* tetragonal Ru$_2$Al$_3$ in I4/mmm, tetragonal, Y diffusing by the vacancy mechanism, substitutional on the Al site, paired with V_Al: PBEsol on r2SCAN geometries (remark: not checked against measurements; an upper bound; activation energies built on it missed their lab check) migration barrier within the (001) plane 1.64 eV, upper-bound activation energy for migration in three dimensions 3.87 eV, E$_{saddle}$,max (solute hops) − E$_{min}$ (solute–vacancy pair) 0.31 eV
* cubic W in Im-3m, cubic, Bi diffusing by the vacancy mechanism, substitutional on the W site, paired with V_W: optB86b-vdW on r2SCAN geometries (remark: not checked against measurements) 3D migration barrier 2.42 eV, E$_{saddle}$,max (solute hops) − E$_{min}$ (solute–vacancy pair) 0.21 eV, solute–vacancy binding energy (positive = attractive) 1.27 eV
* tetragonal Ti$_2$CN in I4$_1$/amd, tetragonal, interstitial Pt (Pt$_{\mathrm{i}}$) diffusion, chemically ordered alloy: RPBE on r2SCAN geometries (remark: not checked against measurements) migration energy along [100] 1.41 eV, 3D migration barrier 1.66 eV, dissolution energy of Pt at the rate-limiting saddle point (reference: bulk platinum) 9.97 eV, energy of the true interstitial relative to the lowest-energy configuration, in which it occupies a host site 0.95 eV, direct interstitial hopping barrier (no intermediate substitutional configuration) 0.47 eV
* diffusion of the interstitial H along the coincidence interface of Si-terminated CoSi2(111) with two sheets of graphene, matched at 3:7 surface cells, rotated by 10.9°, graphene strained by 0.1% and 0.1%: RPBE+D4 (remark: the same calculation in r2SCAN missed its lab check; an idealized interface) migration barrier along [-101] 0.70 eV, migration barrier along [1-21] 0.70 eV, minimum migration barrier over directions, relative to the bulk value 0.36 eV, migration barrier in the easiest direction minus the bulk's, plus the segregation energy -0.89 eV
* MoC in P-6m2, Sn migration by the interstitial mechanism: PBEsol on r2SCAN geometries (remark: not checked against measurements) migration barrier within the (001) plane 3.35 eV, upper-bound activation energy for migration in three dimensions 4.81 eV, dissolution energy of Sn at the rate-limiting saddle point (reference: bulk tin) 14.52 eV
* diffusion of the Al self-interstitial along the coincidence interface of NiAl(110) with Ta-terminated WC-type TaN(0001), 13:20 surface unit cells, twist angle 16.1°, in-plane strain in TaN of 1.5% and -0.6%: r2SCAN meta-GGA (remark: this method missed its lab check; an idealized interface; a path might leave an antisite behind) migration barrier along [001] 1.72 eV, migration barrier along [1-10] 1.72 eV
* RhAl in Pm-3m, In migration by the vacancy mechanism, on Rh's site, paired with a vacancy of Rh: RPBE on r2SCAN geometries (remark: not checked against measurements; an upper bound; activation energies built on it missed their lab check) 3D migration barrier 3.06 eV, E$_{saddle}$,max (solute hops) − E$_{min}$ (solute–vacancy pair) 0.92 eV
* cubic ZrN in Fm-3m, cubic, interstitial Fe (Fe$_{\mathrm{i}}$) diffusion: optB86b-vdW on r2SCAN geometries (remark: not checked against measurements) 3D migration barrier 0.16 eV, dissolution energy of Fe at the rate-limiting saddle point (reference: bulk iron) 6.44 eV
* hexagonal Ti$_3$SiC$_2$ in P6$_3$/mmc, hexagonal, Os diffusing by the vacancy mechanism, substitutional on the Si site, paired with V_Si: PBEsol on r2SCAN geometries (remark: not checked against measurements; activation energies built on it missed their lab check) migration barrier within the (001) plane 0.81 eV, E$_{saddle}$,max (solute hops) − E$_{min}$ (solute–vacancy pair) 0.57 eV
* HfB2 in P6/mmm, V migration by the vacancy mechanism, on Hf's site, paired with a vacancy of Hf: PBEsol on r2SCAN geometries (remark: not checked against measurements; activation energies built on it missed their lab check) migration barrier within the (001) plane 6.19 eV, upper-bound activation energy for migration in three dimensions 9.04 eV, E$_{saddle}$,max (solute hops) − E$_{min}$ (solute–vacancy pair) 5.61 eV
* cubic TiN in Fm-3m, cubic, Rh diffusing by the vacancy mechanism, substitutional on the Ti site, paired with V_Ti: PBEsol on r2SCAN geometries (remark: not checked against measurements; activation energies built on it missed their lab check) 3D migration barrier 3.16 eV, E$_{saddle}$,max (solute hops) − E$_{min}$ (solute–vacancy pair) 1.56 eV
* cubic CoSi$_2$ in Fm-3m, cubic, Rh diffusing by the vacancy mechanism, substitutional on the Co site, paired with V_Co: RPBE on r2SCAN geometries (remark: not checked against measurements; an upper bound; activation energies built on it missed their lab check) 3D migration barrier 2.20 eV, E$_{saddle}$,max (solute hops) − E$_{min}$ (solute–vacancy pair) 1.44 eV
* cubic RuSi in Pm-3m, cubic, interstitial Zn (Zn$_{\mathrm{i}}$) diffusion: RPBE on r2SCAN geometries (remark: not checked against measurements) 3D migration barrier 0.90 eV, dissolution energy of Zn at the rate-limiting saddle point (reference: bulk zinc) 6.98 eV
* diffusion of the pair of substitutional Co and a vacancy on Si sites along the (114)[1-10] symmetric tilt grain boundary in C11b WSi2: RPBE (remark: not checked against measurements) migration barrier along [1-10] 2.19 eV, migration barrier along [22-1] 4.08 eV, minimum migration barrier over directions, relative to the bulk value 1.81 eV, migration barrier in the easiest direction minus the bulk's, plus the segregation energy -2.32 eV
* hexagonal VN in P-6m2, hexagonal, interstitial Rh (Rh$_{\mathrm{i}}$) diffusion: optB86b-vdW on r2SCAN geometries (remark: not checked against measurements) 3D migration barrier 0.88 eV, dissolution energy of Rh at the rate-limiting saddle point (reference: bulk rhodium) 13.09 eV
* cubic RuTi in Pm-3m, cubic, Zr diffusing by the vacancy mechanism, substitutional on the Ti site, paired with V_Ti: PBEsol on r2SCAN geometries (remark: not checked against measurements; an upper bound; activation energies built on it missed their lab check) 3D migration barrier 2.64 eV, E$_{saddle}$,max (solute hops) − E$_{min}$ (solute–vacancy pair) 2.47 eV
* wurtzite BeO in P63mc, Cr migration by the interstitial mechanism, path: the lowest for long-range travel, charge 0: HSE06 hybrid DFT (remark: not checked against measurements) migration energy barrier 1.78 eV, pressure derivative of the migration barrier, dE_m/dP 1.6 Å^3
* Ni3Si in Pm-3m, Cd migration by the interstitial mechanism: optB86b-vdW on r2SCAN geometries (remark: not checked against measurements) 3D migration barrier 1.85 eV, dissolution energy of Cd at the rate-limiting saddle point (reference: bulk cadmium) 6.66 eV
* diffusion of the pair of substitutional Ni and a vacancy on Al sites in bulk θ-CuAl2: r2SCAN meta-GGA (remark: not checked against measurements) activation energy for migration 0.87 eV
* RuAl in Pm-3m, Ir migration by the vacancy mechanism, on Al's site, paired with a vacancy of Al: optB86b-vdW on r2SCAN geometries (remark: not checked against measurements; an upper bound; activation energies built on it missed their lab check) 3D migration barrier 3.81 eV, E$_{saddle}$,max (solute hops) − E$_{min}$ (solute–vacancy pair) 2.06 eV
* alpha-quartz GeO2 in P3121, Cr migration by the interstitial mechanism, path: the lowest for long-range travel along one line, charge +3: r2SCAN meta-GGA (remark: not checked against measurements) migration energy barrier 0.71 eV
* hexagonal TaN in P-6m2, hexagonal, Be diffusing by the vacancy mechanism, substitutional on the N site, paired with V_N: RPBE on r2SCAN geometries (remark: not checked against measurements; activation energies built on it missed their lab check) migration barrier within the (001) plane 3.41 eV, upper-bound activation energy for migration in three dimensions 5.44 eV, E$_{saddle}$,max (solute hops) − E$_{min}$ (solute–vacancy pair) 0.82 eV
* HfO2 in Pca21, Cr migration by the interstitial mechanism, path: the lowest for long-range travel along one line, charge 0: HSE06 hybrid DFT (remark: a change of spin could lower the barrier; not checked against measurements) migration energy barrier 2.25 eV, pressure derivative of the migration barrier, dE_m/dP 7.0 Å^3
* Mo adatom on the C11b MoSi$_2$(103) slab terminated by a plane of Mo and Si atoms, without surface reconstruction: DFT (PBEsol) (remark: the same calculation in r2SCAN missed its lab check on pure metals' adatoms; its lowest form is Mo on Si's site plus Si adatom; this ideal face wouldn't be stable in equilibrium) migration barrier along [010] 0.49 eV, E$_m$ along [010] (from the lowest metastable state on the path) 0.38 eV